crystal	space group	case	functional	remark	result	experiment
PdNiBi2	P-3m1	(11-20) facet, 4.3 Å thin film	DFT-PBE	-	⟨d_NN⟩ 2.616 Å; vertical distance between the film's topmost and bottommost nuclei 2.648 Å; smallest interatomic separation 2.576 Å	-
Zr2CN	R-3m	(10-10) facet, 4.7 Å thin film	DFT-PBEsol	-	density of states within about 0.2 eV of the Fermi energy 0.561 states/eV per atom	-
theta-Al2O3	C2/m	(001) surface, 21.7 Å film	rigid-ion Morse (force field)	-	E_surf 2.48 J/m^2	Al2O3 (phase not stated): mean surface energy 0.9 J/m²
PdNiIn3	P3m1	(11-20) facet, 8.9 Å thin film	DFT (r2SCAN)	doubtful: it includes the strain energy of another functional's geometry	E_surf 0.96 J/m^2	-
A15 Nb3Si	-	neutral silicon vacancy, 32 atoms/cell	DFT-PBE	-	mean radial displacement of the defect's first coordination shell (positive outward) 0.041 Å; max. displacement of host atoms 0.044 Å	-
InAl2AsSb2	P3m1	(11-20) surface, 6.6 Å film	DFT (LDA)	-	E_vac − E_VBM 5.04 eV	-
Rb6PAs	P-6m2	(11-20) surface, 15.3 Å film	DFT-PBE	-	E_surf 0.18 J/m^2	-
Ga2AlSb2As	Cm	-	optB88-vdW	doubtful: it includes the strain energy of another functional's geometry	formation energy from the elements -0.24 eV per atom	-
YSc3AlGaN6	C2	-	DFT-PBE	-	electron effective mass 0.41 mₑ	-
InGaPAs	Cm	(010) facet, 10.3 Å thin film	PBE+D3	-	calculated VBM–CBM gap 1.07 eV	-
Ge3SiO8	Immm	neutral germanium vacancy (site 2 of 2), 36 atoms/cell	DFT-PBE	doubtful: the moment doesn't fit the electron count, so bands are partly filled on this k-mesh	total magnetic moment per cell 3.777 μB; largest single-site spin moment (m_max) 0.470 μB	-
rutile (TiO2)	-	(100) facet, 13.9 Å thin film	hybrid DFT (HSE06)	-	calculated VBM–CBM gap 3.67 eV	bulk TiO2 (rutile, P42/mnm): band gap 3.1 eV
TiTaW2	Cmm2	(010) surface, 9.0 Å film	SevenNet-0 (machine-learned potential)	-	E_surf 2.57 J/m^2	-
In4Se3S	Pm	-	MACE-MPA-0+D3(BJ) (machine-learned potential)	without LO-TO splitting	highest-frequency Γ mode without LO–TO splitting 268 cm⁻¹	-
ScAlN2	P4/mmm	(110) facet, 4.3 Å thin film	hybrid DFT (HSE06)	-	E_vac − E_VBM 4.19 eV	-
MgInAl10	C2/m	-	DFT (LDA)	-	density of states within about 0.4 eV of the Fermi energy 0.381 states/eV per atom	-